Calculated properties

HSE06@PBE predicts that the Ga2AlAsSb2(1 0 0) surface [#44] (4.3 Å thick) has an ionization energy of 5.26 eV.
PBE gives the ordered Ge0.75Sn0.25(11-20) surface [#160] (hydrogen-terminated film, 6.4 Å thick) an ionization energy of 4.67 eV.
r²SCAN gives a (110) film of SrCa2F6 (about 10 Å thick ({111} on the underlying cubic axes)) an ionization energy of 8.29 eV.
PBE predicts that an isolated sheet of antimony triselenide (Sb2Se3) has an ionization energy of 5.22 eV.
PBE gives the (10-11) surface of Al2S3 [R-3c] (7.5 Å film) an ionization energy of 6.84 eV.
PBE+D3 predicts that the (0001) surface of corundum-type In2O3 [R-3c] (7.3 Å film) has an ionization energy of 6.89 eV. In experiments on In2O3 (Ia-3), the ionisation energy is 8.15 eV.
vdW-DF-cx gives the (0001) surface of hexagonal-diamond Ge [P63/mmc] (13.2 Å film, hydrogen-capped) an ionization energy of 4.26 eV.
HSE06 predicts that the (001) surface of rock-salt RbBr [Fm-3m] (10.2 Å film) has an ionization energy of 6.59 eV.